LiZnSb (lithium zinc antimonide) [F-43m, no. 216] | hybrid DFT (HSE06) | calculated smallest valence-to-conduction band separation at the same k-point 1.51 eV | mass density 5.00 g/cm3 | E_hull (compound itself excluded from the hull) -52 meV atom⁻¹; vs measured: LiZnSb (GaGeLi type, P63mc): density 5.222 g/cm³